Simulation summary

- Ge_Sn defect in a free-standing 1T-SnS2 monolayer: r2SCAN+rVV10 + SOC (remark: one charge is never the lowest in HSE06 (negative U); such values missed their lab check) transition level above valence band (+2/+1) 0.15 eV, transition level below conduction band (+2/+1) 1.81 eV, transition level relative to the vacuum level (+2/+1) -6.96 eV, transition level above valence band (+1/0) -0.40 eV, transition level below conduction band (+1/0) 2.35 eV, transition level relative to the vacuum level (+1/0) -7.51 eV